## monoclinic NaSbBr<sub>2</sub>Cl<sub>2</sub> (space group Pm), biaxially strained by +2% in the (100) plane
PET-MAD-S 1.6+D3(BJ) (machine-learned potential) results
volume: 29.8 Å³/atom